According to r2SCAN, CdMg2S3 in Fdd2, no. 43 has a single-particle level of the hole polaron measured from the VBM of 1.22 eV and an energy gain upon hole self-trapping of 0.05 eV.

According to r2SCAN, SnO5S in C2/c, no. 15 has a single-particle level of the hole polaron measured from the VBM of 2.49 eV and an energy gain upon hole self-trapping of 1.115 eV.

At the r2SCAN level, TiRb2TeO6 in R3, no. 146 shows a single-particle level of the hole polaron measured from the VBM of 2.58 eV and an energy gain upon hole self-trapping of 1.01 eV.

At the r2SCAN level, Ca2MoO5 in P1 shows a single-particle level of the hole polaron measured from the VBM of 1.90 eV, an energy gain upon hole self-trapping of 0.95 eV and an energy level above the VBM of a hole self-trapped on O of 1.90 eV.

According to r²SCAN+rVV10, podlesnoite (BaCa2C2O6F2) has a single-particle level of the hole polaron measured from the VBM of 2.20 eV and an energy gain upon hole self-trapping of 0.924 eV.

According to r2SCAN, Ba5OS4 in I4, no. 79 has a single-particle level of the hole polaron measured from the VBM of 1.29 eV and an energy gain upon hole self-trapping of 0.38 eV.

According to r2SCAN, SiP2O7 in P63/m has a single-particle level of the hole polaron measured from the VBM of 2.52 eV and an energy gain upon hole self-trapping of 0.87 eV.

According to r2SCAN, MoMg3O6 in R3, no. 146 has a single-particle level of the hole polaron measured from the VBM of 2.09 eV and an energy gain upon hole self-trapping of 0.899 eV.